r²SCAN run on cubic MnCoCuGa (F4̄3m) finished: Ga 4s orbital occupancy per atom = 1.3, Ga 4s-band center vs. EF (occupied states) = -7.72 eV, Ga 4p orbital occupancy per atom = 3.0, Ga 4p-band center vs. EF (occupied states) = -3.99 eV